Simulation summary

Compound	Case	Method	Remark	Height gain of the H2O after 13.3 fs [Å]	Height gain of the H2O after 28.3 fs [Å]	Height gain of the H2O after 47.8 fs [Å]	Height gain of the H2O after 71.8 fs [Å]
rearranged form of amorphous HfO2 with F, then modified (added HF: 1.7 per nm²)	recoil ejection of H2O from the surface, 1.717 eV of recoil energy imparted along the outward normal to the entire H2O moiety, attached via 1 O–Hf bond with its O lying 0.58 Å beneath the topmost atom, 1.19 nm² simulation cell, 0 K, single run	r²SCAN molecular dynamics	may be off, as the trajectory didn't conserve energy well; a learned potential made the glass	0.54	1.02	1.52	2.00